1. FeNi₃Si₂ (space group #38): PBEsol mean distance from Ni to its 14 nearest neighbours 2.569 Å
2. LiCo3Fe3Si4 (space group R3m): WC (remark: doubtful: it includes the strain energy of another functional's geometry) energy of formation -0.43 eV per atom
3. AlIn3P2As2 (space group P1): PBE volume 26.3 Å³ per atom
4. L12 PtCu₃: WC density of states within about 0.4 eV of the Fermi level 0.433 states/eV per atom
5. TiVCN(110) slab (space group #123), 10.4 Å film: r2SCAN work function 3.71 eV
6. AgHF₂ (space group #166): SevenNet-l3i5 (machine-learned potential) volume 14.9 Å³ per atom
7. Cd4Te2SeS (space group P-42m): SevenNet-l3i5 (machine-learned potential) transverse speed of sound in a polycrystal 1.552 km/s, elastic Debye temperature 163.8 K
8. Ga₂AlP₂Sb (space group #156): PBEsol lattice constant a 4.010 Å, lattice constant c 9.840 Å
9. HfSiC2 (space group R3m), Nb substituting for Hf, under +2.25% of biaxial strain in the (0001) plane (on the ordered crystal's own axes), 1 in 7: r2SCAN largest spin moment on one atom 0.166 μB
10. cubic GaAs(110) slab, 14.2 Å film: PBE electron affinity 4.14 eV [lab value: electron affinity = 4.07 eV (single crystal, (110) face, photoelectric threshold minus gap)]
11. VRe₂TaO₈ (space group #65): PBE density of states within about 0.4 eV of the Fermi level 0.415 states/eV per atom, spin polarisation near the Fermi level 10.77 %, largest spin moment on one atom 1.169 μB
12. Ir₂ZnB₂(101) slab (space group #139), 5.8 Å film: vdW-DF (remark: doubtful: it includes the strain energy of another functional's geometry) surface energy 1.99 J/m²
13. MgB2SnO6 (space group R-3), Si substituting for B, 25% Si: PBEsol (remark: doubtful) net spin moment of the cell 0.440 μB, largest spin moment on one atom 0.157 μB
14. ordered Sn₀.₅Si₂Ge₀.₅C₂ (space group #8): PBE volume 13.3 Å³ per atom
15. Y₂BiSb (space group #123): r2SCAN volume 30.7 Å³ per atom
16. InGaAlAs3 (space group Imm2): rSCAN hole mass (harmonic mean over directions) 0.146 m_e
17. alpha-GeSe, 2D sheet, 2 layers: PBE mean electron mass 0.16 electron masses
18. GeS(112̄0) slab (space group #160), 7.5 Å film: RPBE (remark: doubtful: it includes the strain energy of another functional's geometry) surface energy -0.07 J/m²
19. monoclinic ZrO₂, neutral v_O (4-fold site), 24-atom cell, Zr-rich: PET-OMAD-S (machine-learned potential) defect formation energy 1.35 eV
20. CdHgZnSe3 (space group P3m1): PW91 (remark: doubtful: it includes the strain energy of another functional's geometry) energy of formation -0.50 eV per atom
21. GeSi5N8 (space group I-4), neutral N vacancy (next to 1 Ge and 2 Si), 28-atom cell, from the pure elements: r2SCAN (remark: doubtful: it includes the strain energy of another functional's geometry) defect formation energy 4.53 eV
22. stishovite (SiO2) (space group P42/mnm), (100) surface, 4.2 Å film: WC ionization potential 8.76 eV [lab value: SiO2 (amorphous): ionisation energy = 9.4 eV]
23. CoNiAs₂(001) slab (space group #58), 9.1 Å film: CHGNet 0.3.0 (machine-learned potential) surface energy 0.81 J/m²
24. rock-salt GaN (space group Fm-3m), (001) surface, 6.4 Å film: PBE mean distance to the nearest neighbour 2.113 Å, distance between the film's outermost nuclei 4.276 Å, shortest distance between two atoms 2.089 Å